| crystal | case | functional | remark | Bader atomic charge q(Ru) in the electronic ground state [e] | final-state Bader charge of Ru, including the core-hole charge [e] |
|---|---|---|---|---|---|
| bare Ru(0001) | surface Ru atom (bonded to 9 Ru, and to C and Ru of the adsorbate; level with the adsorbate-free surface's top heavy atom) beside reacted Ru(EtCp)2 (rearranged), coverage 0.99 per nm² | r2SCAN on r2SCAN+rVV10 geometries | other products may be lower | 0.08 | -0.23 |